Calculated properties

- YAg3P2S8 (C2/c), (001) surface, ending in P over 2 S and S: r²SCAN vertical relaxation of surface phosphorus (negative towards the centre of the slab) -0.70 Å